Simulation summary

1. Cd3Zn2SeTe4 (R3m), (11-20) slab, t_film = 8.8 Å: SCAN+rVV10 (remark: doubtful: it includes the strain energy of another functional's geometry) surface energy γ 0.3 J/m2